Calculations on the reaction O-H* + O-GeF3* → (O)2GeF2* + HF (later ligand exchange; following O-H* + GeF4 → O-GeF3* + HF; the grafted Ge is bonded to one O and one OH of the surface) on amorphous SiO2 surface with an OH density of 4.1 nm⁻² (in-plane supercell area 1.45 nm²) with r2SCAN+rVV10 (remark: one patch of a glass that a learned potential made) yield a Bader charge of the reacting H atom at the transition state of 0.68 e, a Bader charge of the reacting O atom at the transition state of -1.45 e, a Bader charge of the reacting Ge atom at the transition state of 2.69 e and a Bader charge of the reacting F atom at the transition state of -0.71 e.
With r2SCAN+rVV10, we obtain for the reaction O-H* + MgCp2 → O-Mg(C5H5)* + CpH (first ligand exchange) on hydroxylated monoclinic HfO2(-111) with 2.3 terminal OH, 2.3 bridging OH and 2.3 H2O per nm² (in-plane supercell area 1.31 nm²) a Bader charge of the reacting H atom at the transition state of 0.47 e and a Bader charge of the reacting Mg atom at the transition state of 1.73 e.